Formula  Space group  Functional  Crystallographic density D_x [g/cm³]  E_coh per atom [eV/atom]
BaSrCa2Si2  P21/m, monoclinic  r2SCAN  3.15  3.43